Simulation summary

Ti<sub>3</sub>Ni<sub>2</sub>Rh (P4/mmm); DFT (r2SCAN); permittivity at 633 nm (ε1) 2.9; permittivity at 633 nm (ε2) 10
ZrCrB2 (Amm2); DFT (r2SCAN); plasma frequency 1.28 eV; rms Fermi velocity 2.83 ×10⁵ m/s; resistivity times mean free path 91.6 ×10⁻¹⁶ Ω m²; lowest plasma frequency 0.96 eV; highest plasma frequency 1.70 eV; resistivity times mean free path along best axis 55.4 ×10⁻¹⁶ Ω m²
BiAs<sub>2</sub>S<sub>4</sub> (P1); r²SCAN+rVV10; electrons per atom (filled shells, S 3p) 4.5; band centre from the valence band top (filled shells, S 3p) -2.67 eV
Sc<sub>5</sub>MgRh<sub>4</sub> (P4/mmm); DFT (r2SCAN); colour CIELAB (L*) 73; colour CIELAB (a*) 4; colour CIELAB (b*) 14; colour CIELAB (C*) 15
Mn<sub>24</sub>Ni<sub>5</sub> (C2); DFT (r2SCAN); energy of formation 0.05 eV/atom
Ba<sub>2</sub>Ag<sub>3</sub>Sn (Fmmm); DFT (r2SCAN); volume 31.5 Å³/atom
SrLa<sub>4</sub>Si<sub>3</sub>O<sub>13</sub> (P6<sub>3</sub>); DFT (r2SCAN); mean Bader charge (Sr) 1.65 e; mean Bader charge (La) 2.23 e; mean Bader charge (Si) 3.30 e; mean Bader charge (O) -1.57 e
CaPm<sub>3</sub>Mn<sub>4</sub>O<sub>12</sub> (Pm); r²SCAN+U; volume 11.4 Å³/atom
Ca<sub>3</sub>Pd<sub>4</sub>Ga<sub>4</sub> (I-43m); DFT (r2SCAN); energy of formation -0.75 eV/atom
MoCr<sub>5</sub>Ir<sub>6</sub> (Immm); DFT (r2SCAN); energy of formation -0.24 eV/atom
BaCaTi2O6 (Amm2); DFT (r2SCAN); electron density of states mass 1.8 m_e; effective density of conduction states at 300 K 6.3e+19 per cm³; distance to the next conduction band 1.08 eV; hole mass 1.5 m_e; hole density of states mass 3.3 m_e; effective density of valence states at 300 K 1.5e+20 per cm³
AsP3 (Cm); r²SCAN+rVV10; hole density of states mass 1.4 m_e; effective density of valence states at 300 K 4e+19 per cm³; distance to the next valence band 1.38 eV
La<sub>2</sub>SeS<sub>2</sub> (Cmc2<sub>1</sub>); r²SCAN+rVV10; volume 25.9 Å³/atom
Ti<sub>6</sub>Fe<sub>5</sub> (Immm); DFT (r2SCAN); absorption of a small sphere in water (400 to 700 nm) 7.6 μm²/μm³; absorption of a small sphere in water (700 to 1350 nm) 3.0 μm²/μm³
Sr3CaP3 (P213); r²SCAN+rVV10; volume 26.9 Å³/atom
Ba3CuSi2 (Pnma); DFT (r2SCAN); volume 32.7 Å³/atom
Ca<sub>2</sub>Pd<sub>3</sub>Al<sub>4</sub>Si (P-4m2); DFT (r2SCAN); interband ε2 (0.5 eV) 91; interband ε2 (0.75 eV) 55; interband ε2 (1 eV) 42; interband ε2 (1.25 eV) 21; interband ε2 (1.5 eV) 15; interband ε2 (2 eV) 14
Hf<sub>4</sub>CAs<sub>2</sub>N (P-3m1); DFT (r2SCAN); interband ε2 (3 eV) 14; interband ε2 (5 eV) 9.3
Y4Ir7Ge6 (Im-3m); DFT (r2SCAN); field gradient Vzz (Y) 14.9 ×10²¹ V/m²; field gradient's asymmetry (Y) 0.00; field gradient Vzz (Ge) 1.26 ×10²¹ V/m²; field gradient's asymmetry (Ge) 0.00; quadrupole coupling size (Ge) 5.97 MHz; highest NQR line (Ge) 0.996 MHz
Ba<sub>2</sub>ZnZrS<sub>5</sub> (Cmc2<sub>1</sub>); r²SCAN+rVV10; mean Bader charge (Ba) 1.48 e; mean Bader charge (Zn) 0.91 e; mean Bader charge (Zr) 2.21 e; mean Bader charge (S) -1.22 e
NH4Li2Be2F7 (Pnma); r²SCAN shifted to the HSE06 gap; onset of direct absorption at 1 per μm 9.81 eV; calculated onset above band gap 0.20 eV; onset of direct absorption at 10 per μm 10.37 eV; direct absorption at 589 nm 0.00 per μm; efficiency of an ideal solar cell 0.5 μm thick by direct absorption 0.0 %
BaAg<sub>2</sub>GaAl (Imm2); DFT (r2SCAN); mean Bader charge (Ba) 1.27 e; mean Bader charge (Ag) -0.59 e; mean Bader charge (Ga) -0.75 e; mean Bader charge (Al) 0.66 e
MgMn2Sb4O12 (P1); r²SCAN+U; electron density of states mass 1.1 m_e; effective density of conduction states at 300 K 2.7e+19 per cm³; distance to the next conduction band of its spin 1.33 eV; distance to the conduction bottom of the other spin 0.01 eV; hole mass 8.3 m_e; hole density of states mass 6.9 m_e
Zr<sub>3</sub>PdPt<sub>2</sub>ZnGa<sub>2</sub> (Amm2); DFT (r2SCAN); resistivity times mean free path along worst axis 155 ×10⁻¹⁶ Ω m²